Simulation summary

r²SCAN on HSE06 geometries predicts that F on C's site next to vanadium (V, which isn't a vacancy) on Si's site in 4H-SiC (P63mc) (4H polytype, charge 0, spin 1, on the hexagonal site of Si and the quasi-cubic site of C, about Cs symmetry, nucleus: Si with 4 C at 1.86 to 1.89 Å, 3.05 Å from the atom with the most spin, mean of 2 alike) (remark: the isotropic part lacks core polarization) has an isotropic HFCC of ²⁹Si of -4.91 MHz and an anisotropic part b of the silicon-29 hyperfine interaction (where A∥ = a + 2b) of -0.43 MHz.

PBEsol on HSE06 geometries predicts that a pair made of a substitutional gold impurity and interstitial lithium in silicon (charge -1, spin 1/2, about C1 symmetry, nucleus: Si with 3 Si at 2.34 to 2.37 Å, 1 Au at 2.44 Å and 1 Li at 2.71 Å, with the most spin) (remark: the isotropic part lacks core polarization) has an isotropic HFCC of ²⁹Si of -120 MHz and an anisotropic part b of the silicon-29 hyperfine interaction (where A∥ = a + 2b) of -23.0 MHz.